crystal, symmetry, method, calculated energy band gap [eV]
hexagonal EuGaSn, "P63/mmc, #194", r²SCAN, 0.00